formula; case; theory; remark; concentration of defects at which the phonon thermal conductivity at 300 K falls by 10% [cm⁻³]; concentration of defects at which the phonon thermal conductivity at 300 K falls by 50% [cm⁻³]
4H-silicon carbide; As_i, 4H, q = 0, 1 unpaired electron, averaged over crystal directions; HSE06 (partly with r2SCAN force constants) + T-matrix and Boltzmann transport; "the same calculation in r2SCAN missed its lab check; leaves out scattering by the defect's spin or reorientation; from a small supercell, whose images affect the defect strongly"; 1.2e+18; 2.6e+19